First-principles data

IrSnSe [P21/c] | r²SCANh | calculated min. direct gap 1.47 eV | calculated band gap including spin-orbit coupling 0.99 eV | mass density 10.72 g cm⁻³ | signed distance to the hull of all other phases (positive above) 2 meV per atom
NiTeO4 [P21/c] | DFT-HSE06 | highest magnetic moment on any atom 1.72 μ_B | magnetisation μ_0M 0.00 T | min(E_non-FM) − E_FM -13 meV per magnetic atom